First-principles data

formula & symmetry & system & functional & remark & result \\
\hline
YRh2Sn & P63/mmc & - & r2SCAN & - & lattice constant a 4.457 Å; lattice constant c 8.996 Å; density 8.871 g/cm³; mean distance to the nearest neighbour 2.755 Å; shortest distance between two atoms 2.679 Å \\
ordered Zr0.875Ti0.125N & P4/mmm & neutral B at an interstitial site (B_i), 32-site supercell & SG4 & - & density of states within about 0.4 eV of the Fermi level 0.309 states/eV per atom \\
ordered GaP0.625As0.375 & R3m & neutral P vacancy (VP) (site 4 of 5), 48-atom simulation cell, with respect to the elemental phases & OFR2 & doubtful: it includes the strain energy of another functional's geometry & defect formation energy 3.72 eV \\
Sr4CaAl9 & R-3m & Ga replacing Al (GaAl) (site 1 of 3), Ga doping level: 11.1% & PBEsol & - & density of states within about 0.4 eV of the Fermi level 0.466 states/eV per atom \\
TiCu3Al2 & P63/mmc & Zn replacing Al (ZnAl), 1 out of 12 & PBEsol & - & substitution energy 0.53 eV \\
ScNi4Cu & F-43m & neutral Sc vacancy (VSc), 24-site supercell & HSE06 & - & density of states within about 0.4 eV of the Fermi level 0.635 states/eV per atom \\
MgYTl & - & (10-10) film, about 13 Å thick, with In for the outermost Tl & r²SCAN+rVV10 & - & density of states within about 0.2 eV of the Fermi level 0.614 states/eV per atom \\
ZrGe2O6 & P-31m & (11-20) face, 9.8-Å-thick slab & HSE06 & - & ionization energy 8.67 eV \\